Calculated properties

With r2SCAN+rVV10, we obtain for a surface O atom (bonded to Si, and to Hf of the adsorbate; 0.3 Å below the adsorbate-free surface's top heavy atom) beside the adsorbed product of the step O-Hf(NEtMe)3* + H → O-Hf(NEtMe)2* + HNEtMe (earlier: Hf(NEtMe)4 binds at O-H and loses NEtMe as HNEtMe) on (101)-oriented α-cristobalite SiO2 with a single-silanol surface concentration of 4.9 × 10¹⁴ cm⁻² (surface concentration Γ = 0.61 nm⁻²) (remark: the product may have lower forms) a bond length O-Si of 1.59 Å and a bond length O-Hf (to the adsorbate) of 1.99 Å.